Formula	Space group	System	Theory	Remark	Result
Pb$_4$SSe$_2$Te	R3m	-	r2SCAN	-	average volume per atom 30.0 A^3/atom
AuSrP	P-6m2	-	SevenNet-l3i5 (machine-learned potential)	-	Hill-averaged shear modulus G$_H$ 19.43 GPa; Hill Young's modulus E$_H$ 52.48 GPa; elastic tensor component C$_{11}$ 108.5 GPa; elastic tensor component C$_{12}$ 69.17 GPa; elastic tensor component C$_{13}$ 30.81 GPa; elastic tensor component C$_{33}$ 74.53 GPa
Na$_2$KCsTe$_2$	P4mm	+2.4% equibiaxial strain in (110)	PBEsol	without LO-TO splitting	highest optical phonon frequency at Γ 173 1/cm
ScInAl2N4	R-3m	-	PBEsol	-	theoretical energy band gap 1.44 eV
aluminum niobate (AlNbO$_4$)	Cmmm	under uniaxial strain of +3% in the [100] direction	MACE-MPA-0+D3(BJ) (machine-learned potential)	-	average volume per atom 10.8 A^3/atom
SnScTe	P4/nmm	-1% equibiaxial strain in (001)	r2SCAN	-	frequency of the lowest Γ-point optical mode (negative values denote imaginary frequencies) 31.11 1/cm
Heusler InCo$_2$Fe	Fm-3m	-	HSE06	-	formation enthalpy -0.11 eV per atom
Pd2Cd5Cu	Cmmm	on the lattice of Pd2Cd5Au	HSE06	without LO-TO splitting	highest optical phonon frequency at Γ 166 1/cm
TaGa$_2$AsO$_8$	Cmmm	-2.4% equibiaxial strain in (010)	LDA	-	E$_{strain}$ 25.17 meV/atom; average in-plane stress (σ$_{xx}$ + σ$_{yy}$)/2 (tensile > 0) -16.96 GPa
molybdenum(III) oxide (Mo$_2$O$_3$)	R-3c	-	PBEsol	-	average volume per atom 10.3 A^3/atom
Sn$_2$GeSi	P-4m2	-1.5% biaxial strain in (001), no Poisson relaxation	GFN1-xTB (tight binding)	-	E$_{strain}$ 5.774 meV/atom; average in-plane stress (σ$_{xx}$ + σ$_{yy}$)/2 (tensile > 0) -2.282 GPa
Al4GaN5	Immm	-	MS-PBEl	-	theoretical E$_g$ (direct) 3.721 eV
In$_4$CdMgO$_8$	F-43m	-	PBEsol	-	bulk modulus K 140 GPa
CaSr$_2$BaSe$_4$	Cmmm	-	GLLB-SC	-	theoretical E$_g$ (direct) 4.118 eV
CrAl2ScN	P4/mmm	-	PET-OMat-S (machine-learned potential)	-	elastic tensor component C$_{44}$ 61.14 GPa; largest normal-mode wavenumber at the simulation cell's Brillouin-zone center 502.0 1/cm; isotropic Poisson ratio (VRH) 0.351; v$_L$ (polycrystal) 6.215 km s⁻¹; S-wave velocity of the polycrystalline material 2.974 km s⁻¹; Debye temperature from elastic constants 412.4 K
Bi$_2$CaS$_2$O$_2$	Cm	-	r2SCAN	-	formation enthalpy -1.31 eV per atom
monoclinic Ba6SeSTe4	C2/m, #12	-	optB86b-vdW	doubtful: it includes the strain energy of another functional's geometry	formation enthalpy -1.96 eV per atom
Hf$_2$CuP$_3$	P-4m2	-	r2SCAN	-	DOS near E$_F$ (about ±0.2 eV) 0.294 states/eV per atom
Al$_4$CuPdLa$_2$	Amm2	-	r2SCAN+SOC	-	formation enthalpy -0.63 eV per atom
Mg3BN3	P4/mmm	+3% biaxial strain in the (001) plane, other dimensions held	r2SCAN	-	frequency of the lowest Γ-point optical mode (negative values denote imaginary frequencies) 154.2 1/cm
Cd4HgS5	R3m	-	PBEsol	-	Debye temperature from elastic constants 205.3 K
FrTl2NbS4	I-42m	+0.8% uniaxial strain along [110]	PBEsol	-	average volume per atom 30.8 A^3/atom
Ti4Co3Cu	Pmmm	-	r2SCAN	doubtful; without LO-TO splitting	highest optical phonon frequency at Γ 295 1/cm
CdGeAsSb	Cc	-1% equibiaxial strain in (100)	PBEsol	-	average volume per atom 27.5 A^3/atom